Crystal	Space group	Case	measured	Theory	Remark	Calculated band gap [eV]
Li4CuNCl2	Immm	-	-	HSE06	-	2.53
GeSi3C3Sn	Cm	-	-	r²SCAN	-	0.20
ZrTe2	R-3m, No. 166	+1% (0001) biaxial strain, out-of-plane dimension fixed	-	HSE06+D3(BJ)	-	0.00
CdB2GeO6	R-3, No. 148	at the lattice parameters of MgB2GeO6	-	HSE06	-	6.50
Nb2MoO8	P1, No. 1	under biaxial strain of +2.4% in the (001) plane	-	HSE06	-	3.58
Rb4Ta3NbO12	Im-3m, No. 229	-	-	r²SCAN	-	2.31
Ti6MoWCo4	I4/mmm	-	-	optB88-vdW	-	0.00
InGaPSb	Pmm2, No. 25	under biaxial strain of +1% in the (100) plane	-	r²SCAN	-	0.00
Au2Ga2SeS3	Cm, No. 8	-	-	DD-PBE0	-	2.59
RbNa2Sc3Se6	Cm, No. 8	-	-	HSE06	-	2.34
Sn2PbSiO8	Cmm2	on the lattice of Sn2GeSiO8	-	HISS	-	4.52
Rb2LiAlF6	P-3m1, No. 164	-	-	DD-PBE0+SOC	-	13.10
Na3SbTe3	R3m, No. 160	-	-	LDA	-	0.20
CuCrO2	Cmcm	at 4.5 GPa	CuCrO2 (R-3m) at ambient pressure: band gap 3.2 eV	DD-r²SCANH	-	2.84
BeTe	F-43m, No. 216	under biaxial strain of +1% in the (111) plane	unstrained BeTe (F-43m): band gap 2.8 eV	HSE06	-	2.68
TaMo2N3	R32, No. 155	-	-	HSE06	-	0.00
Y2PdSn	Amm2, No. 38	at the lattice parameters of Y2PdGe	-	HSE06	-	0.00
Pb4SnS4Se	R-3m	-1% biaxial strain in the (0001) plane	-	vdW-DF-cx	-	0.00
HfZr3Zn2	P4mm, No. 99	-	-	r²SCAN	-	0.00
Ba2LaRuO6	R-3, No. 148	+2% uniaxial deformation along [0001]	-	mBJ	not the ground state	1.62
Mg2V2O7	C2/m	-	-	HSE06	-	3.99
ScS2	C2/m, No. 12	at the lattice parameters of LuS2	-	PBEsol+SOC	-	1.41
Sn2SiS2Se4	P3m1, No. 156	-	-	HISS	-	1.05
ZrTa3SiGe3Te4	Cm, No. 8	-	-	r²SCAN+D3(BJ)	-	0.00
Sn3GeSe4	Cm, No. 8	-	-	LC-ωPBE	-	4.93
Li2AgAsS4	I-42m, No. 121	-	-	DD-r²SCANH	-	2.89
B4P2AsSb	Pmm2, No. 25	at 10 gigapascals	-	DD-r²SCANH	-	1.25
LaPtSb	I4_1md, No. 109	-	-	HSE06	-	0.00
C	Fd-3m, No. 227	+3% (110) biaxial strain, out-of-plane dimension fixed	unstrained C (diamond, Fd-3m): band gap 5.3 eV (300 K)	rSCAN	-	3.95
Ag2GaAlO4	I-4	-	-	vdW-DF	-	0.56
In2OTe2	I4_1md, No. 109	-	-	BLYP	-	0.38
Ga3AlN3As	P3m1, No. 156	sheared by +2.4% between the [1-100] and [11-20] axes	-	HISS+SOC	-	0.00